amorphous In-Ga-O with In:Ga = 2:1, Ga atom (bonded to 5 O; 3.95 Å from the defect) at an O vacancy holding one H (charge +1; as H on metal; the missing O was bonded to 4 In; nearest metals In at 2.2 Å, In at 2.2 Å, In at 2.4 Å, In at 2.6 Å and In at 3.6 Å) by HSE06 on r2SCAN geometries (remark: such values missed their lab check; a learned potential made the glass) => quadrupole coupling C_Q of ⁷¹Ga -29.0 MHz
4H-SiC (space group P6$_3$mc), complex formed by a boron-for-carbon substitution and silicon on the carbon site, 4H polytype, charge +1, on the C site with 4 Si at 1.89 Å, atom: B with 4 Si at 1.92 to 2.12 Å, part of the defect by r2SCAN ΔSCF (remark: such values missed their lab check, which had only other elements; less sure, as charge may have moved towards the hole) => core-level B 1s binding-energy shift (relative to B on Si's site at charge -1) -1.45 eV, final-state (screening) part of the B 1s shift (relative to B on Si's site at charge -1) -0.59 eV
[Mn(C$_6$H$_5$O$_7$)(H$_2$O)$_4$]⁻ + H$_2$O = [Mn(C$_6$H$_5$O$_7$)(OH)(H$_2$O)$_4$]²⁻ + H⁺ (aqueous), ligand, in any protonation state: citrate by PBE0-D3(BJ)/SMD//B3LYP-D4 with 12 explicit outer waters (remark: the same calculation in ωB97M-V/SMD missed its lab check; the method's mean absolute error on like measurements is 2.2 log units) => pKa at 25 °C 12.8
hydroxylated monoclinic ZrO2(001), with 7.5 bridging OH per nm², surface Zr atom (bonded to 6 O, and to O of the adsorbate; 1.1 Å below the adsorbate-free surface's top heavy atom) beside the adsorbed product of the step O-HfCl3* + H2O → O-HfCl2(OH)* + HCl (earlier: HfCl4 binds at O-H and loses Cl as HCl), coverage 0.93 per nm² by PBEsol ΔSCF on r2SCAN+rVV10 geometries (remark: its lab check passed, but had no case like this; its calibration, in a metal, may not carry over; the product may have lower forms; less sure for a transition metal in a compound) => core-level Zr 3d5/2 binding energy (from the vacuum level of the adsorbate-free surface, calibrated to one measured line) 186.46 eV
Th solute occupying a host-atom site in the Σ5 (310)/[001] symmetric tilt GB of fcc Ir, 44-site bicrystal, 3.9 Å wide at its narrowest, GBs every 14 Å, one Th atom per 0.23 nm² of GB, strained along the GB normal at 0 K with lateral lattice constants fixed, ε = 0 at the pristine bicrystal length, positive = tensile by r²SCAN => normal stress (at 0% strain) -13.0 GPa, normal stress (at 3% strain) 3.1 GPa, normal stress (at 6% strain) 15.0 GPa, normal stress (at 9% strain) 22.3 GPa, normal stress (at 12% strain) 23.7 GPa, normal stress (at 12.75% strain) 24.1 GPa
amorphous In-Ga-Zn oxide (In:Ga:Zn = 2:1:3), O atom (neighbours Zn at 1.98 Å (which has 4 O), In at 2.15 Å (5 O), In at 2.20 Å (5 O), In at 2.27 Å (6 O)), defect-free, quenched sample 5, 1 eV broadening, energy scale calibrated to ZnO's measured peak by LAK with a full core hole on r2SCAN geometries (remark: not checked against measurements; a learned potential made the glass) => peak cross-section of the O K-edge absorption (1st of 3 peaks) 1.17 Mb, peak cross-section of the O K-edge absorption (2nd of 3 peaks) 0.66 Mb, peak cross-section of the O K-edge absorption (3rd of 3 peaks) 0.42 Mb
SrTiO$_3$ crystallized in a perovskite lattice, (111) film clamped to the lattice of SrNbO3, space group Cc, pseudocubic axes a ≤ b ≤ c by LDA (remark: the same calculation in r2SCAN+rVV10 missed its lab check; the cell is polar, so this may be a frozen ferroelectric's response; r2SCAN+rVV10 missed a lab check of how strain shifts anatase's soft mode; omits the quantum motion that keeps real SrTiO3 non-polar) => soft-mode share of the ionic permittivity along a 0.30, soft-mode share of the ionic permittivity along b 0.47, soft-mode share of the ionic permittivity along c 0.47
Re diffusion along the (11-21)[1-100] symmetric tilt grain boundary in hcp Ru by r²SCAN (remark: this method missed its lab check) => migration barrier of the pair of substitutional Re and a vacancy on Ru sites (along [1-100]) 1.50 eV, migration barrier of the pair of substitutional Re and a vacancy on Ru sites (along [11-2-6]) 1.56 eV
the reaction Ni(CH3CH(CH2)NCHCHNCH(CH3)CH3)* → Ni* + CH3CH(CH2)NCHCHNCH(CH3)CH3* on Al-terminated NiAl(100) by RPBE//rev-vdW-DF2 => activation barrier from the adsorbed reactant 0.99 eV
cubic ordered In$_{0.25}$Al$_{0.75}$As (space group P$\bar{4}$3m), barium-for-indium substitution, ordered phase of the alloy by DD-RSH-CAM => distance from the Ba atom to its nearest neighbour, As (charge -1) 2.96 Å, displacement of the Ba atom from the lattice site (charge -1) 0.47 Å
pseudomorphic Si0.5Ge0.5 on Si(001), Si atom (bonded to 2 Si at 2.37 Å and 1 Ge at 2.56 Å; 2.0 Å from the defect's centre; 0.8 Å into the Si from the interface) at a Si vacancy (charge 0; 0.7 Å into the Si0.5Ge0.5 from the interface) in a stack by PBEsol ΔSCF on HSE06 geometries (remark: atoms' shifts narrowly missed their lab check; one small model of the interface; the frozen core made Si's shifts 12% too large in test molecules; includes this model's interface dipole) => core-level Si 2p binding-energy shift (relative to the mean line inside the Si0.5Ge0.5 without the defect) 0.04 eV, initial-state part of the Si 2p shift (relative to the mean line inside the Si0.5Ge0.5 without the defect) 0.41 eV, final-state (screening) part of the Si 2p shift (relative to the mean line inside the Si0.5Ge0.5 without the defect) -0.37 eV
zinc-blende GaAs (space group F-43m), B on Ga's site next to Sn on Ga's site, charge +1, Cs symmetry, local vibrational mode: the 2nd highest of 3 by RPBE at r2SCAN's lattice => harmonic wavenumber (64-site cell, one k-point) 530 cm-1